{"compound": "trigonal Zn2In2S5", "space_group": "P3m1", "method": "r2SCAN+rVV10", "mass density [g/cm^3]": 4.41, "atomisation energy per atom [eV atom⁻¹]": 3.45}